{"compound": "monoclinic BiInTe3(1 0 1) slab", "space_group": "P21/m", "method": "r2SCAN+rVV10", "surface energy σ [J m⁻²]": 0.08}
{"compound": "tetragonal ZrMn4Si2(1 0 0) slab", "space_group": "P42/mnm", "method": "DFT (r2SCAN)", "surface energy σ [J m⁻²]": 2.09}
{"compound": "tetragonal MoCr2Mn2(1 0 7) slab", "space_group": "I4/mmm", "method": "r2SCAN+rVV10", "surface energy σ [J m⁻²]": 2.56}
{"compound": "cubic RbAu (rubidium auride)", "space_group": "Pm-3m", "system": "(1 1 0) facet", "method": "DFT (r2SCAN)", "surface energy σ [J m⁻²]": 0.21}
{"compound": "Li3NbTe4", "space_group": "P-43m", "system": "(110) surface", "method": "DFT (r2SCAN)", "remark": "perhaps lowered by a distortion", "surface energy σ [J m⁻²]": 0.21}
{"compound": "hexagonal Mn3SiB(11-21) slab", "space_group": "P-6m2", "method": "DFT (r2SCAN)", "surface energy σ [J m⁻²]": 1.63}
{"compound": "La6Cr6O17", "space_group": "C2", "system": "(001) surface", "method": "r2SCAN+U", "remark": "may be polar", "surface energy σ [J m⁻²]": 1.74}
{"compound": "NaBa3Sc2InAs2O5", "space_group": "I-4m2", "system": "(116) surface", "method": "DFT (r2SCAN)", "surface energy σ [J m⁻²]": 0.87}
{"compound": "hexagonal Sc2Mn3Co(11-20) slab", "space_group": "P63/mmc", "system": "ISPIN = 1", "method": "DFT-PBEsol", "surface energy σ [J m⁻²]": 2.53}
{"compound": "tetragonal Ho2In3(2 1 0) slab", "space_group": "P4/m", "method": "DFT (r2SCAN)", "surface energy σ [J m⁻²]": 0.94}
{"compound": "ScPt2Sn", "space_group": "Fm-3m", "system": "(110) surface", "method": "DFT (r2SCAN)", "surface energy σ [J m⁻²]": 1.00}
{"compound": "monoclinic V8MoGe(0 1 0) slab", "space_group": "P2/m", "method": "DFT (r2SCAN)", "surface energy σ [J m⁻²]": 2.44}
{"compound": "tetragonal RaAu2S2(0 0 1) slab", "space_group": "I41/amd", "method": "DFT (r2SCAN)", "surface energy σ [J m⁻²]": 0.51}
{"compound": "hexagonal Pr3Lu3CrSbTe(0001) slab", "space_group": "P-62m", "method": "DFT (r2SCAN)", "surface energy σ [J m⁻²]": 0.97}
{"compound": "cubic ordered In0.25Ga0.75As(1 0 0) slab", "space_group": "P-43m", "method": "r2SCAN+rVV10", "surface energy σ [J m⁻²]": 0.97}
{"compound": "trigonal LiYZn2S4(0001) slab", "space_group": "P-3m1", "method": "r2SCAN+rVV10", "surface energy σ [J m⁻²]": 0.49}
{"compound": "Zr2Nb2C3", "space_group": "C2/m", "system": "(201) surface", "method": "DFT (r2SCAN)", "surface energy σ [J m⁻²]": 2.36}
{"compound": "monoclinic Sr3BiMnFeTa2O12(0 1 0) slab", "space_group": "Cc", "method": "DFT (r2SCAN)", "surface energy σ [J m⁻²]": 1.27}
{"compound": "orthorhombic Na4Li5Cu5SiTe9(7 1 0) slab", "space_group": "C2221", "method": "DFT (r2SCAN)", "remark": "perhaps lowered by a distortion", "surface energy σ [J m⁻²]": 0.29}
{"compound": "cubic Ti2VGa(1 0 0) slab", "space_group": "F-43m", "method": "DFT (r2SCAN)", "surface energy σ [J m⁻²]": 1.81}
{"compound": "tetragonal Ti4Fe16AlSi11(1 1 2) slab", "space_group": "I4/mmm", "system": "ISPIN = 1", "method": "DFT (r2SCAN)", "surface energy σ [J m⁻²]": 2.67}
{"compound": "trigonal BaSb2O6 (barium metaantimonate)", "space_group": "P-31m", "system": "(10-12) facet", "method": "DFT (r2SCAN)", "surface energy σ [J m⁻²]": 0.88}
{"compound": "rhombohedral Mn2Fe2Co(20-25) slab", "space_group": "R3m", "method": "DFT (r2SCAN)", "surface energy σ [J m⁻²]": 1.99}
{"compound": "tetragonal Hf9Ta10O16H13(1 0 5) slab", "space_group": "I-4m2", "method": "r2SCAN+rVV10", "surface energy σ [J m⁻²]": 2.12}
{"compound": "rhombohedral Ca5Fe6O14(10-11) slab", "space_group": "R-3", "method": "DFT (r2SCAN)", "surface energy σ [J m⁻²]": 0.99}
{"compound": "rhombohedral Sr2NiPd3(11-23) slab", "space_group": "R-3m", "system": "ISPIN = 1", "method": "DFT (r2SCAN)", "surface energy σ [J m⁻²]": 1.00}
{"compound": "triclinic Bi5Mn7O18(1 -1 0) slab", "space_group": "P-1", "method": "DFT (r2SCAN)", "remark": "perhaps lowered by a distortion", "surface energy σ [J m⁻²]": 0.42}
{"compound": "orthorhombic FeNi2Ge3(0 0 1) slab", "space_group": "Pnma", "method": "DFT (r2SCAN)", "surface energy σ [J m⁻²]": 1.59}
{"compound": "rhombohedral Ca3LaSb3(12-32) slab", "space_group": "R3c", "method": "r2SCAN+rVV10", "surface energy σ [J m⁻²]": 0.88}
{"compound": "hexagonal Zr2Mn3Ge(21-30) slab", "space_group": "P63/mmc", "method": "DFT (r2SCAN)", "surface energy σ [J m⁻²]": 1.81}
{"compound": "Cu2CrV3S8", "space_group": "R-3m", "system": "(02-21) surface", "method": "r2SCAN+rVV10", "surface energy σ [J m⁻²]": 0.88}
{"compound": "C14 Laves phase NbFe2(10-10) slab", "space_group": "P63/mmc", "method": "DFT (r2SCAN)", "surface energy σ [J m⁻²]": 2.64}